DFT results

Ba2CaZn3O3S3 [#146], -1.5% isotropic strain within the (0001) plane; PBEsol; energy relative to the unstrained cell: 3.610 meV/atom; mean in-plane stress, positive in tension: -2.014 GPa
K2InBiIBr5 [#1]; r2SCAN; theoretical smallest direct gap: 1.887 eV